DFT results

[r2SCAN-D4//ωB97X-D3(BJ)] gaseous InMe2(Me-amd), name: (N,N'-dimethylacetamidinato)dimethylindium (remark: not checked against measurements; the ion is at best metastable): EA (adiabatic, to the rearranged anion) = -0.26 eV, vertical detachment energy of the rearranged anion = 1.79 eV